Relaxed structures from a DFT study of the reaction C6H12BO3* + H* → C6H13BO3 at a full inhibitor layer of pinacolborane (bound by HBpin + H* → BC6H12O2* + H2; 2.7 per nm²) on amorphous Al2O3 with 7.2 OH per nm²

They can include metastable forms and reference structures, such as a clean host or a free molecule. Learned potentials proposed many of the starting structures, and made any amorphous part.

A slab (Al36B3C18H47O67), relaxed in r2SCAN+rVV10 with the first 52 atoms held:
171
Lattice="10.3634 0 0 -0.0736 10.699 0 0 0 32.5" pbc="T T F"
H 0.559 4.656 6
H 9.607 0.713 6.199
H 5.632 10.403 6.731
O 0.467 5.129 6.829
O 9.748 10.666 6.761
H 9.216 6.821 7.071
O 5.081 10.394 7.52
H 5.85 3.325 7.611
H 1.074 0.032 7.696
O 8.667 6.339 7.703
O 9.895 2.857 7.856
O 7.309 9.059 7.923
O 7.394 1.112 8.008
O 5.21 2.731 8.013
O 2.407 3.369 8.13
Al 9.449 4.684 8.081
Al 1.776 5.05 8.104
O 2.843 6.349 8.106
Al 8.641 10.293 8.097
O 1.708 0.529 8.281
Al 1.059 2.227 8.485
Al 5.694 1.061 8.626
O 7.882 4.029 8.639
O 9.609 8.793 8.656
Al 8.473 2.212 8.85
Al 5.698 9.097 8.78
Al 8.071 7.672 8.858
O 3.776 9.044 9.201
Al 3.864 3.176 9.336
O 0.419 4.942 9.326
O 9.387 0.712 9.424
Al 3.141 7.388 9.432
O 4.031 1.361 9.509
O 6.329 7.542 9.528
Al 2.936 10.63 9.5
O 5.972 10.427 9.972
Al 6.879 4.149 10.114
O 0.801 2.328 10.245
O 5.134 4.168 10.174
Al 10.305 8.272 10.16
O 1.593 7.613 10.329
O 9.011 7.104 10.36
O 7.605 2.534 10.503
O 2.728 4.054 10.619
Al 0.226 0.58 10.739
O 4.096 6.629 10.674
Al 0.954 4.024 10.781
O 1.936 10.629 10.955
O 7.274 5.504 11.122
Al 5.875 6.843 11.183
O 9.971 9.604 11.252
Al 4.009 4.947 11.604
Al 5.895 10.127 11.648
Al 8.891 5.929 11.704
O 10.051 4.535 11.954
Al 8.032 1.812 12.08
Al 1.989 7.268 12.09
O 9.762 1.331 12.215
O 6.374 8.44 12.181
O 4.393 10.523 12.521
O 6.923 0.547 12.555
O 2.468 5.645 12.564
O 5.233 5.968 12.619
O 4.514 3.566 12.746
O 0.266 7.424 12.675
Al 2.549 10.381 12.688
Al 10.083 9.122 12.897
O 2.731 8.528 13.082
O 7.66 3.12 13.181
O 2.305 1.411 13.327
O 8.607 5.916 13.515
O 0.876 10.208 13.542
Al 0.403 1.191 13.719
Al 6.019 3.33 13.748
Al 3.494 2.582 13.801
Al 9.65 4.338 13.812
Al 7.059 8.48 13.859
O 8.812 8.62 13.973
Al 5.316 0.207 14.086
Al 2.255 5.344 14.308
Al 5.122 6.127 14.326
O 0.283 2.89 14.39
O 5.076 1.911 14.453
O 0.533 5.485 14.525
Al 9.973 7.031 14.467
H 1.231 3.238 14.688
O 2.617 3.721 14.778
O 6.485 7.128 14.805
O 6.615 9.964 14.754
O 9.394 0.894 14.924
O 6.044 4.697 14.898
O 3.485 6.547 14.868
O 3.884 9.944 14.946
Al 2.845 8.317 14.965
Al 7.634 5.621 15.102
O 1.006 8.004 15.235
O 8.633 4.114 15.359
Al 8.052 10.583 15.626
Al 9.122 2.474 15.839
O 8.852 6.736 15.938
H 3.998 10.066 15.904
H 0.857 8.03 16.207
O 7.555 1.483 16.373
H 8.59 7.587 16.356
H 4.485 3.507 16.714
O 3.159 8.444 16.739
H 2.927 1.735 16.778
O 8.48 9.379 16.793
O 5.381 0.796 17.094
B 6.482 1.614 17.207
O 10.063 2.506 17.286
H 0.092 5.559 17.29
H 2.71 0.115 17.486
H 1.841 5.337 17.455
H 8.91 9.699 17.592
C 3.042 1.137 17.683
C 4.331 3.675 17.78
B 2.596 7.851 17.783
H 3.258 3.723 17.954
H 4.769 4.64 18.044
C 0.906 5.466 18.008
O 1.202 7.84 17.972
C 4.474 1.144 18.187
O 6.389 2.55 18.194
H 2.381 1.566 18.441
B 9.904 2.101 18.538
C 4.983 2.572 18.595
H 0.73 4.575 18.604
O 3.252 7.154 18.783
H 4.382 9.8 18.817
O 9.193 0.966 18.926
C 0.96 6.714 18.873
H 9.199 6.964 18.884
C 4.667 0.078 19.254
H 5.695 0.069 19.617
O 0.081 2.759 19.641
C 10.014 6.893 19.607
H 2.71 4.66 19.657
C 2.244 6.769 19.756
H 0.03 9.67 19.801
H 1.193 0.328 20.045
H 3.993 0.234 20.099
C 4.908 2.849 20.081
H 7.867 2.999 20.24
H 9.828 6.015 20.231
H 10.002 7.776 20.241
C 9.458 0.768 20.338
H 5.291 3.849 20.287
H 3.872 2.805 20.422
C 2.605 5.448 20.394
H 2.005 8.828 20.367
C 0.219 10.541 20.426
H 5.493 2.127 20.65
H 7.99 9.854 20.563
H 7.358 0.755 20.826
C 9.802 2.211 20.815
C 2.226 7.862 20.814
H 3.543 5.546 20.942
C 8.244 0.145 20.989
C 8.559 3.051 21.082
H 1.824 5.151 21.098
H 8.861 4.091 21.216
H 3.217 7.917 21.268
H 0.405 10.209 21.449
H 1.497 7.657 21.6
H 1.359 1.833 21.745
C 0.396 2.28 21.987
H 8.042 2.726 21.988
H 8.399 0.031 22.064
H 0.564 3.322 22.264
H 10.342 1.765 22.855

A slab (Al36B2C12H34O64), relaxed in r2SCAN+rVV10 with the first 52 atoms held:
148
Lattice="10.3634 0 0 -0.0736 10.699 0 0 0 32.5" pbc="T T F"
H 0.559 4.656 6
H 9.607 0.713 6.199
H 5.632 10.403 6.731
O 0.467 5.129 6.829
O 9.748 10.666 6.761
H 9.216 6.821 7.071
O 5.081 10.394 7.52
H 5.85 3.325 7.611
H 1.074 0.032 7.696
O 8.667 6.339 7.703
O 9.895 2.857 7.856
O 7.309 9.059 7.923
O 7.394 1.112 8.008
O 5.21 2.731 8.013
O 2.407 3.369 8.13
Al 9.449 4.684 8.081
Al 1.776 5.05 8.104
O 2.843 6.349 8.106
Al 8.641 10.293 8.097
O 1.708 0.529 8.281
Al 1.059 2.227 8.485
Al 5.694 1.061 8.626
O 7.882 4.029 8.639
O 9.609 8.793 8.656
Al 8.473 2.212 8.85
Al 5.698 9.097 8.78
Al 8.071 7.672 8.858
O 3.776 9.044 9.201
Al 3.864 3.176 9.336
O 0.419 4.942 9.326
O 9.387 0.712 9.424
Al 3.141 7.388 9.432
O 4.031 1.361 9.509
O 6.329 7.542 9.528
Al 2.936 10.63 9.5
O 5.972 10.427 9.972
Al 6.879 4.149 10.114
O 0.801 2.328 10.245
O 5.134 4.168 10.174
Al 10.305 8.272 10.16
O 1.593 7.613 10.329
O 9.011 7.104 10.36
O 7.605 2.534 10.503
O 2.728 4.054 10.619
Al 0.226 0.58 10.739
O 4.096 6.629 10.674
Al 0.954 4.024 10.781
O 1.936 10.629 10.955
O 7.274 5.504 11.122
Al 5.875 6.843 11.183
O 9.971 9.604 11.252
Al 4.009 4.947 11.604
Al 8.884 5.931 11.704
Al 5.945 10.152 11.699
O 10.086 4.569 11.979
Al 1.955 7.234 12.044
Al 8.09 1.766 12.054
O 9.854 1.39 12.205
O 6.337 8.401 12.182
O 7.337 0.271 12.389
O 2.475 5.647 12.59
O 5.219 5.957 12.62
O 0.273 7.459 12.715
Al 2.591 10.406 12.664
O 4.466 10.558 12.671
O 4.512 3.55 12.764
O 2.756 8.528 12.902
Al 10.06 9.164 12.893
O 7.577 2.982 13.197
O 2.309 1.423 13.321
O 8.65 5.94 13.52
O 0.904 10.199 13.555
Al 0.45 1.214 13.702
Al 3.493 2.581 13.815
Al 5.988 3.257 13.794
Al 9.762 4.416 13.843
Al 7.042 8.532 13.831
O 8.814 8.67 14.018
Al 2.304 5.361 14.336
Al 5.152 6.142 14.317
O 0.34 2.93 14.393
Al 5.008 0.058 14.478
O 5.003 1.857 14.515
Al 9.984 7.089 14.511
O 0.598 5.577 14.588
H 1.276 3.255 14.726
Al 2.83 8.337 14.679
O 6.54 9.994 14.748
O 2.664 3.748 14.812
O 6.513 7.142 14.782
O 9.431 0.92 14.878
O 6.055 4.696 14.895
O 3.498 6.634 14.891
Al 7.653 5.625 15.075
O 3.66 9.756 15.133
O 8.676 4.132 15.307
O 1.093 8.093 15.301
Al 8.042 10.621 15.514
H 0.762 8.9 15.72
Al 9.151 2.49 15.793
O 8.862 6.744 15.949
O 7.584 1.531 16.301
H 8.579 7.581 16.372
O 8.562 9.467 16.709
H 2.981 1.873 16.765
H 4.362 3.616 16.822
O 5.434 0.833 17.022
B 6.521 1.663 17.143
H 2.825 0.176 17.243
O 10.097 2.494 17.244
H 8.831 9.908 17.528
C 3.099 1.173 17.592
C 4.339 3.726 17.907
C 4.52 1.152 18.114
O 6.426 2.583 18.144
H 3.297 3.81 18.222
H 4.861 4.648 18.168
H 2.419 1.485 18.387
B 10.071 1.887 18.419
C 5.037 2.564 18.596
O 9.339 0.724 18.708
H 4.393 9.791 18.658
C 4.698 0.043 19.139
H -0.009 9.112 19.22
H 1.256 10.34 19.357
H 5.727 0 19.498
O 0.415 2.314 19.534
C 0.378 9.919 19.847
H 4.03 0.176 19.992
C 9.73 0.274 20.03
C 5.018 2.752 20.099
H 8.125 9.476 20.175
H 5.417 3.737 20.345
H 8.334 2.584 20.536
H 3.992 2.697 20.471
H 5.619 2 20.609
H 7.689 0.375 20.739
C 10.26 1.597 20.675
C 8.446 10.37 20.715
H 0.683 9.488 20.802
H 1.876 0.923 21.236
C 9.14 2.451 21.261
H 9.545 3.434 21.502
C 1.01 1.408 21.685
H 8.688 10.078 21.739
H 1.322 2.381 22.068
H 8.729 2.011 22.171
H 0.67 0.803 22.528
